crystal & space group & method & lanthanum electric field gradient (V$_{zz}$) [×10²¹ V/m²] & (V$_{xx}$ − V$_{yy}$)/V$_{zz}$ at the La site & magnitude of C$_Q$(La) [MHz] & maximum lanthanum nuclear quadrupole resonance (NQR) frequency [MHz] & palladium electric field gradient (V$_{zz}$) [×10²¹ V/m²] & (V$_{xx}$ − V$_{yy}$)/V$_{zz}$ at the Pd site \\
\hline
LaPdPtGa & P-3m1, trigonal & r²SCAN & -9.95 & 0.00 & 49.6 & 10.6 & 8.59 & 0.00 \\